DFT-LDA run on Sc2AlGaSiO8 (Cm, monoclinic) finished: calculated electronic band gap = 3.5 eV
RPBE run on BaPtAl (P-6m2), on the lattice of BaPtSb finished: calculated electronic band gap = 0.0 eV
r²SCAN run on IrNi3Ge2Si2 (Pm), at 3 GPa finished: average DOS within approximately ±0.2 eV of the Fermi level = 0.267 states/eV per atom
GGA-PBE run on zinc-blende AlAs (F-43m), +2.4% uniaxial strain along [001], other dimensions held finished: electron effective mass m* = 0.34 m_0; vs experimental value: unstrained AlAs (F-43m): electron mass 0.71 m_e (low temperature)
rSCAN run on CrVO4 (Cmmm), started as P2/m (remark: doubtful: it includes the strain energy of another functional's geometry) finished: relative energy vs. the Cmmm polymorph = 0.08 meV atom⁻¹
GGA-PBE run on ordered Si0.5Ge0.5 (R-3m, rhombohedral), -1% (0001) biaxial strain finished: strain along the (0001) plane normal = 0.383 %
GGA-PBEsol run on SbNiO3 (R3c, rhombohedral) (remark: not the ground state) finished: average DOS within approximately ±0.2 eV of the Fermi level = 0.431 states/eV per atom, spin polarization near EF = -40.61 %, largest local spin magnetic moment μ_spin = 1.370 μB
GGA-PBEsol run on K2CaC2O6 (R-3m), -1% biaxial strain in the (10-10) plane finished: lattice parameter a = 5.388 angstrom, cell parameter along the c axis = 17.82 angstrom, ρ = 2.672 g/cm3, mean nearest-neighbour (NN) spacing = 1.658 angstrom, shortest K nearest-neighbour distance = 2.791 angstrom, maximum distance from K to its first-shell neighbors = 2.968 angstrom; vs experimental value: unstrained K2CaC2O6 (bütschliite, R-3m): a = 5.38, c = 18.12 Å, density 2.61 g/cm³ (X-ray density)
GW (G₀W₀@LDA) run on alpha-CsCl, under 2 GPa pressure finished: calculated lowest direct band-gap energy E_dir = 7.741 eV; vs experimental value: CsCl (Pm-3m) at ambient pressure: band gap 8.2 eV
GW (G₀W₀@PBE) run on sodium beryllium antimonide NaBeSb (P63/mmc, hexagonal), -0.8% (0001) biaxial strain finished: calculated lowest direct band-gap energy E_dir = 2.187 eV
GGA-PBEsol run on C15 SrRh2 finished: frequency of the lowest Γ-point optical mode (negative values denote imaginary frequencies) = 81.82 cm^-1
DFT-LDA run on nickel fluoride NiF2, 2D sheet (remark: doubtful; without LO-TO splitting) finished: highest-frequency Γ mode without LO–TO splitting = 449 cm^-1
optB88-vdW run on Re2S3Se (P-6m2) finished: average DOS within approximately ±0.4 eV of the Fermi level = 0.791 states/eV per atom
GGA-PBEsol run on SiGe3 (P-4m2), +2.4% biaxial strain in the (001) plane (remark: without LO-TO splitting) finished: highest-frequency Γ mode without LO–TO splitting = 380 cm^-1
GGA-PBEsol run on Cu2Cd (P63/mmc), -1% uniaxial strain along [11-20] finished: average DOS within approximately ±0.4 eV of the Fermi level = 0.347 states/eV per atom, E_strain = 0.513 meV atom⁻¹, σ_uniaxial (tensile > 0) = -0.949 GPa
GGA-PBEsol run on zinc-blende AlSb finished: calculated lowest direct band-gap energy E_dir = 1.447 eV; vs experimental value: smallest direct gap 2.32 eV (zincblende, 77 K, optical)
PBE+U run on Mn2SbNbO6 (Cmcm, orthorhombic) finished: formation enthalpy = -2.3 eV atom⁻¹
GGA-PBE run on Tb5Ni2In4 (Pbam) finished: volume per atom = 24 Å^3/atom
HSE06@PBE run on ZrSi3O8 (Fmm2, orthorhombic), -3% strain applied along the [001] axis finished: calculated electronic band gap = 6.6 eV
r²SCAN+D3(BJ) run on NbWMo2S8 (Imm2), -0.5% biaxial strain in the (010) plane finished: volume per atom = 18 Å^3/atom
GGA-PBE run on Al4Se3S, sheet finished: calculated lowest direct band-gap energy E_dir = 2.134 eV
HSE03 run on α-FeF3 finished: calculated electronic band gap = 5.1 eV
r²SCAN run on K2Fe3ZrF12 (R-3m) finished: magnetic moment = 0.2 μ_B/atom
PET-OMat-S (machine-learned potential) run on tantalum titanium carbide TaTi2C3 (Immm, orthorhombic) finished: volume per atom = 11 Å^3/atom
optB88-vdW run on rubidium chromium sulfide Rb4CrS4 (P-43m, cubic) finished: hole effective mass (harmonic mean over directions) = 2.718 m_0, largest local spin magnetic moment μ_spin = 1.876 μB
r²SCAN run on AgCu (P3m1), -0.75% biaxial strain in the (11-20) plane finished: average DOS within approximately ±0.2 eV of the Fermi level = 0.272 states/eV per atom, average Fermi velocity = 11.85 10⁵ m/s, average in-plane normal stress (+ tensile, − compressive) = -1.172 GPa
PET-OMAD-S (machine-learned potential) run on ordered Mg0.25Cd0.25Zn0.5O (P3m1, trigonal), -1% strain applied along the [11-20] axis finished: E_strain = 0.378 meV atom⁻¹, σ_uniaxial (tensile > 0) = -0.950 GPa
GFN1-xTB (tight binding) run on Bi3SbTe6 (R3m, rhombohedral), -1% (0001) biaxial strain finished: E_strain = 1.105 meV atom⁻¹, average in-plane normal stress (+ tensile, − compressive) = -0.587 GPa
MACE-MPA-0 (machine-learned potential) run on intermetallic Ni2Cu3Al3 (P-6m2, hexagonal) finished: formation enthalpy = -0.3 eV atom⁻¹
GGA-PBEsol run on ordered MgS0.25Se0.5Te0.25 (Pm, monoclinic) finished: formation enthalpy = -1.2 eV atom⁻¹
GGA-PBEsol run on TiCrN2 (P4/mmm), -2.4% biaxial strain in the (110) plane finished: average DOS within approximately ±0.2 eV of the Fermi level = 0.443 states/eV per atom, average Fermi velocity = 4.578 10⁵ m/s, spin polarization near EF = 15.17 %, largest local spin magnetic moment μ_spin = 1.917 μB, average in-plane normal stress (+ tensile, − compressive) = -19.17 GPa
HSE run on strontium lead tin oxide SrPbSn2O6 (P4/mmm, tetragonal) finished: calculated electronic band gap = 3.1 eV